{"formula": "vacant Si site near the boundary between Si2N2O and a Si(001) substrate", "case": "3.5 Å into the Si from interface 1, at a site bonded to 4 Si", "xc": "HSE06", "remark": "one site in one model; a nearby site is lower; a lower state of another sort isn't counted; a broken-symmetry spin state; this method missed its lab check", "defect level for the vertical transition from charge -1 to -2, measured from the silicon valence band edge [eV]": 1.36, "reorganization energy in the final charge state, q = -1 → -2 [eV]": 0.26, "defect level for the vertical transition from charge -2 to -1, measured from the silicon valence band edge [eV]": 0.93, "reorganization energy in the final charge state, q = -2 → -1 [eV]": 0.17, "mass-weighted distortion ΔQ (-1/-2) [amu^½ Å]": 2.2}